DFT results

When a surface O atom (bonded to Si, and to Si of the adsorbate; 0.3 Å below the adsorbate-free surface's top heavy atom) beside the adsorbed product of the step O-SiMe3* + SiH2Cl2 → O-SiH2Cl* + SiMe3Cl (earlier: SiMe3(NMe2) binds at O-H and loses NMe2 as HNMe2) on silanol-terminated SiO2 (α-cristobalite, (101) face) with 4.9 single ≡Si–OH sites per nm² (0.61 nm⁻² coverage) is calculated with r²SCAN+rVV10 (remark: the product may have lower forms), the bond length O-Si is 1.61 Å and the bond length O-Si (to the adsorbate) is 1.61 Å.